1. interstitial O near the interface of amorphous HfO2 on amorphous In2O3, 0.3 Å into the amorphous HfO2 from interface 2, bonded to 1 Hf + 2 O at charge +2, bonded to 3 Hf at charge -2: TASK (remark: one site in one model; a metastable level in HSE06; not converged with the cell's size; its depth differs with its charge; the same calculation in HSE06 missed its lab check) (0/-1) charge transition level above the VBM of amorphous In2O3 1.28 eV